DFT results

According to WC, Hg<sub>6</sub>SeTe<sub>5</sub> [#115] has a formation energy of -0.17 eV atom⁻¹. According to PET-OMAD-S (machine-learned potential), ZrTi<sub>4</sub>HfN<sub>6</sub> [#156] has a formation energy of -1.93 eV atom⁻¹. According to DFT-r2SCAN, KAcSnPbSe4 [I-4m2] has a formation energy of -1.28 eV atom⁻¹. At the OFR2 level, Hf<sub>5</sub>ScRu<sub>4</sub>Ga<sub>2</sub> [#139] shows a formation energy of -0.65 eV atom⁻¹. At the DFT-r2SCAN level, CuInGe<sub>2</sub>O<sub>6</sub> [#146] shows a formation energy of -1.43 eV atom⁻¹. At the PET-OMAD-S (machine-learned potential) level, VW<sub>3</sub>CN<sub>3</sub> [#187] shows a formation energy of -0.63 eV atom⁻¹. Measurements on SrWO4 (I41/a) find a formation enthalpy of -398.3 kcal/mol (298 K). At the DFT-HSE06 level, scheelite SrWO4 [I41/a] shows a formation energy of -2.69 eV atom⁻¹. According to rVV10, ZrSn<sub>2</sub>Se<sub>4</sub>Te<sub>2</sub> [#156] has a formation energy of -0.51 eV atom⁻¹. According to DFT-r2SCAN, Ca<sub>2</sub>MgNBi [#123] has a formation energy of -1.02 eV atom⁻¹. According to vdW-DF-cx, Sc<sub>2</sub>TaNbO<sub>8</sub> [#5] (remark: doubtful: it includes the strain energy of another functional's geometry) has a formation energy of -3.34 eV atom⁻¹. At the DFT-r2SCAN level, HfPSe [Immm] shows a formation energy of -1.24 eV atom⁻¹. At the PBEsol+D3 level, Hg<sub>2</sub>GaAl [#12] (remark: doubtful: it includes the strain energy of another functional's geometry) shows a formation energy of 0.03 eV atom⁻¹. At the DFT-r2SCAN level, Ni<sub>2</sub>SnSb [#187] shows a formation energy of -0.25 eV atom⁻¹. According to DFT-r2SCAN, Heusler MnRh<sub>2</sub>Sn [#225] has a formation energy of -0.60 eV atom⁻¹. According to DFT (LDA), Sn<sub>4</sub>GeSi<sub>3</sub> [#160] has a formation energy of 0.17 eV atom⁻¹. At the PET-OMat-S (machine-learned potential) level, PdGeSi [I4mm] shows a formation energy of -0.05 eV atom⁻¹.